transition-state theory on rev-vdW-DF2//r²SCAN+rVV10 predicts that HfI4 adsorbed on β-Si3N4(0001) with 6.0 OH/nm² and 6.0 NH/nm² (cell footprint 1.50 nm²) (remark: not checked against measurements; includes a surface proton's move; the slab has a lower form) has an activation energy for molecular desorption from the Arrhenius equation at 250 °C of 1.16 eV, a log10 of the molecular desorption rate constant in s⁻¹ at 150 °C of 4.5, a log10 of the molecular desorption rate constant in s⁻¹ at 250 °C of 7.1, a log10 of the molecular desorption rate constant in s⁻¹ at 350 °C of 8.9 and a log10 of the molecular desorption rate constant in s⁻¹ at 450 °C of 10.2.
RPBE//rev-vdW-DF2 gives SiI2OCH(CH3)2(ads) on Si-terminated TiSi2(111), C54 phase (remark: the same calculation in rev-vdW-DF2 missed its lab check) a formation energy with respect to gaseous CH4, H2O, SiH4, HI and H2 of 0.65 eV.
optB88-vdW//rev-vdW-DF2 predicts that Ir(MeCp)(cod) adsorbed on Ir(111) precovered with 1.2 (MeCp) per nm² (1.61 nm² cell, cod: 1,5-cyclooctadiene) (remark: the same calculation in rev-vdW-DF2 missed its lab check on clean surfaces; it binds differently on the clean surface) has a shift in adsorption energy vs. the clean surface (positive if weaker) of -0.03 eV.
RPBE//rev-vdW-DF2 predicts that the elementary step WBr5* + SiCl3* → WBr4* + SiBrCl3* on Si-terminated tetragonal WSi2(112) (remark: further bonds break past the saddle) has a ΔE‡ from the separately adsorbed reactants of 1.98 eV.
r²SCAN+rVV10 predicts that Nb single atom on pristine 2D hexagonal bilayer SiO2, free-standing (in its most strongly bound position) has a distance of the atom from the monolayer mid-plane of 2.62 Å, a Q_B(Nb) of 1.08 e, a local magnetic moment on the Nb atom from Hirshfeld partitioning of 2.60 μ_B, a total spin moment M_tot of 3 μ_B, a shortest Nb–O interatomic distance of 1.95 Å and a shortest Nb–Si interatomic distance of 2.46 Å.
HSE06 on r²SCAN+rVV10 geometries gives Al-substituted polar orthorhombic HfO2 with Al on 6.25% of cation sites and 1.56% of the O sites vacant to compensate it ((001) film, 0% biaxial strain, Hf30Al2O63 SQS cell, homogeneous polarization switching via the tetragonal phase) (remark: not checked against measurements; the tetragonal structure is distorted) an energy barrier for polarization reversal of 54.7 meV per formula unit.
transition-state theory on rev-vdW-DF2//r²SCAN+rVV10 predicts that MoCl5 adsorbed on a full inhibitor layer of 3-hexyne (bound by hexyne → C6H9* + ½ H2; 3.0 per nm²) on bare Pt(111) slab (1.67 nm² slab cell, gas phase at 10 Pa) (remark: not checked against measurements; each molecule is taken to wait as the bound ion; the adsorbed precursor is ionized, so this holds only at about one per cell; with estimated vibrations) has a log10(θ) at adsorption-desorption equilibrium for the intact molecule, 400 °C, reactions ignored of -3.5.
PBEsol + Kubo-Greenwood gives disorder due to antisite defects in vanadium disilicide in P6_222 (LRO parameter 0.50, ordered = 1, random = 0, no phonons, orientation-averaged) (remark: not checked against measurements; the host has few or slow carriers, so it may be off severalfold; the lattice partly rebuilt itself on relaxing; a cell changed shape, which a film might not allow) a residual resistivity ρ_0 of 196 micro-ohm cm.
rev-vdW-DF2//r²SCAN+rVV10 gives the reaction C2H5* → C2H5(g) (desorption of a radical) at a surface N adatom on 2×2-reconstructed AlN(0001) with N adatoms and H termination outside the reaction site (co-adsorbed H on an adjacent Al, slab supercell with 1.00 nm² surface area per side) (remark: not checked against measurements) a ΔE_des of 4.09 eV.
DFT-HSE06 gives Al on Si's site next to N on O's site in alpha-quartz SiO2 in P3221 (charge 0, spin 1, about C1 symmetry, nucleus: O with 2 Si at 1.59 to 1.62 Å, 2.61 Å from the atom with the most spin) a p contribution to the site's PAW-sphere spin magnetisation of 0.029 electrons.
r²SCAN-D4//ωB97X-D3(BJ) predicts that the gas-phase dissociative ionization e⁻ + Hf(iPr)(OMe)3 → Hf(OMe)3⁺ + iPr + 2 e⁻ (remark: not checked against measurements) has a 0 K thermochemical threshold energy of 8.68 eV.
HSE06-D3(BJ)//r²SCAN+rVV10 predicts that the reaction La(C2H5)* + 2 F* → La vacancy + LaF2(C2H5)(g) at a top La atom (originally bonded to 9 F) on LaF3 surface with (0001) orientation (simulation cell with a 1.33 nm² cross-section parallel to the surface) (remark: not checked against measurements) has an E_des of the etch product of 5.71 eV.